compound  symmetry  method  DOS at E_F [per eV per atom]
Zr3GaO  Cmcm, No. 63  r2SCAN  0.47
Hf2GaBi3  P-4m2  r2SCAN  0.41
Y3IrI3  P21/m, No. 11  r2SCAN+rVV10  0.40
Ti2IrTe6  C2/m, No. 12  r2SCAN+rVV10  0.26
Sr2CuAu6Sn  C2/m, No. 12  r2SCAN  0.33
Y5As4Te  Immm, No. 71  r2SCAN+rVV10  0.19
Zr3Rh4P4  Immm  r2SCAN  0.41
NiRh2InC  P4/mmm  r2SCAN  0.65
BaMg2AgAu  I4mm, No. 107  r2SCAN  0.45
Ba4RhPd  P21/c, No. 14  r2SCAN  0.74
Tl3ScPu3S8  R-3m  r2SCAN+rVV10  0.52
Pt3AgB  C2/m, No. 12  r2SCAN  0.32
KTl3Np2Te6  C2/m  r2SCAN+rVV10  0.36
Pt3Ag2  Cm, No. 8  r2SCAN  0.85
V3PdPt4  Pmmm, No. 47  r2SCAN  0.69
ZrSbSe4  C2/m, No. 12  r2SCAN+rVV10  0.35
SrPd4Ge12  Im-3  r2SCAN  0.46
LaNi4B  P6/mmm, No. 191  r2SCAN  0.40
YIn2SnSe4  P2/m, No. 10  r2SCAN+rVV10  0.30
La3As2O  Pnma  r2SCAN+rVV10  0.53
SrMg3Ag9  C2/m, No. 12  r2SCAN  0.32
VRh6Zn5  Cmmm, No. 65  r2SCAN  0.44
ordered Mg0.75Zn0.25Pd  I4/mmm, No. 139  r2SCAN  0.31
Y4Sc3Rh2  C2/m, No. 12  r2SCAN  0.85
La5Zn2N2  Ima2, No. 46  r2SCAN+rVV10  0.66
La3Zn2As6  C2/m  r2SCAN  0.10
NdAuPb  P63/mmc, No. 194  r2SCAN  0.34
Ca2NiRh3Ge4  P-4m2, No. 115  r2SCAN  0.58
Ba3Zn2Bi2Sb2  C2/m, No. 12  r2SCAN+rVV10  0.16
Sc2Mg2Ag3Zn  P-4m2  r2SCAN  0.60
VWCrRh9  R3m, No. 160  r2SCAN  0.71
YNi2Ga2  P4/nmm, No. 129  r2SCAN  0.63